Task: estimate the DFT-r2SCAN result for Zr4Si7 [#115].
Answer: E_form -0.71 eV per atom